HfTiV2Si4 in Pm, shear strain of +1.5% between the [100] and [010] directions by MACE-MPA-0 (machine-learned potential) => total energy per atom referenced to zero strain 0.971 meV atom⁻¹, τ_shear 1.437 GPa
ordered MoSe1.5Te0.5 in P3m1, ε_biax = +2.4% in the (0001) plane by PET-OMAD-S+D3(BJ) (machine-learned potential) => total energy per atom referenced to zero strain 14.50 meV atom⁻¹, average in-plane stress (tensile positive) 4.730 GPa
ordered SnS1.25Se0.75 in Cm, ε_biax = -3% in the (100) plane by PET-OMAD-S (machine-learned potential) => total energy per atom referenced to zero strain 10.15 meV atom⁻¹, average in-plane stress (tensile positive) -2.431 GPa
FePtNi6 in P4/mmm, ε_biax = +1.5% in the (001) plane by EAM (force field) => total energy per atom referenced to zero strain 2.174 meV atom⁻¹, average in-plane stress (tensile positive) 1.947 GPa